Computed values

PET-MAD-S 1.6+D3(BJ) (machine-learned potential) predicts that the (11-20) surface of CsNaF2 (space group R-3m) (5.7 Å film) has a surface energy of 0.4 J/m2.
DFT-PBE predicts that orthorhombic cobalt ditelluride (001) (5.9 Å thick film) has a surface energy of 0.6 J/m2.
optB86b-vdW predicts that tetragonal iron hemiboride (101) (space group I4/mcm) (6.4 Å thick film) (remark: doubtful: it includes the strain energy of another functional's geometry) has a surface energy of 3.2 J/m2.
DFT (LDA) gives TiSiGe (100) (space group Fdd2) (4.9 Å thick film) a surface energy of 1.5 J/m2.
DFT (LDA) gives orthorhombic nickel monosilicide (001) (space group Pnma) (5.6 Å thick film) a surface energy of 2.5 J/m2.
DFT-PBE gives Cu3Ni (110) (space group Pmmm) (6.1 Å thick film) (remark: doubtful: it includes the strain energy of another functional's geometry) a surface energy of 1.8 J/m2.
DFT (r2SCAN) predicts that the (101) surface of ThCr2Si2-type BaRh2As2 (space group I4/mmm) (7.7 Å film) (remark: doubtful: it includes the strain energy of another functional's geometry) has a surface energy of 0.8 J/m2.
PET-OMat-S (machine-learned potential) gives pyrite iron disulphide (001) (space group Pa-3) (7.9 Å thick film) a surface energy of 1.0 J/m2.
PW91 gives the (001) surface of beta-FeB (space group Pnma) (8.0 Å film) (remark: doubtful: it includes the strain energy of another functional's geometry) a surface energy of 2.8 J/m2.
DFT-PBE predicts that TiHfN2 (10-10) (space group P-3m1) (5.3 Å thick film) has a surface energy of 1.5 J/m2.
DFT-PBE gives NbTaN2 (100) (space group Imm2) (4.4 Å thick film) a surface energy of 3.0 J/m2.
DFT-PBEsol gives the (100) surface of TaNbP2 (space group Imm2) (10.0 Å film) (remark: doubtful: it includes the strain energy of another functional's geometry) a surface energy of 2.7 J/m2.
DFT (r2SCAN) gives CuPt-ordered GaAlAs2 (11-20) (8.0 Å thick film) (remark: doubtful: it includes the strain energy of another functional's geometry) a surface energy of 0.8 J/m2.
RPBE predicts that CdMn2Si (110) (space group P4/mmm) (3.9 Å thick film) (remark: doubtful: it includes the strain energy of another functional's geometry) has a surface energy of 1.0 J/m2.
Experimentally, Cu (Fm-3m) has a mean surface energy of 1.73 J/m². PET-OMat-S (machine-learned potential) predicts that hcp copper (10-11) (space group P63/mmc) (3.9 Å thick film) has a surface energy of 1.5 J/m2.
DFT-PBEsol gives GaInSc2O6 (10-10) (space group P-3m1) (8.7 Å thick film) a surface energy of 0.9 J/m2.